{"formula": "pristine W(110)", "case": "Ti atom (in ClTi; bonded to Cl, and to 4 W of the surface) of the adsorbed product of the step TiCl2* → TiCl* + Cl* (earlier: TiCl4 dissociates at its bond to Cl, then the fragment gives Cl to the face), areal coverage of 0.88 per square nanometer", "xc": "r2SCAN+rVV10", "remark": "the product may have lower forms", "bond length Ti-Cl [Å]": 2.32, "shortest bond length Ti-W (to the surface) [Å]": 2.58, "longest bond length Ti-W (to the surface) [Å]": 2.99, "height above the adsorbate-free surface's top heavy atom [Å]": 2.0}